Simulation summary

Q: What does LAK on r2SCAN geometries give for an O atom (bonded to 1 In, 1 Ga and 1 Zn at 1.93 to 2.06 Å) in amorphous InGaZnO4 (defect-free, quenched sample 6) (remark: such values missed their lab check; a learned potential made the glass)?
A: The ¹⁷O NMR quadrupolar coupling parameter C_Q is 4.34 MHz.